Computed values

## B4SbAs3 [P-43m, cubic]
HSE03 results
remark: doubtful: it includes the strain energy of another functional's geometry
formation energy referenced to the F-43m phases of BAs and BSb: 52.63 meV/atom